Computed values

1. B2AsP (I-42d), (211) surface: r2SCAN meta-GGA (remark: may be polar) surface energy 1.9 J/m2
2. chalcopyrite ZnGeSb₂(101) slab: r2SCAN meta-GGA (remark: may be polar) surface energy 0.6 J/m2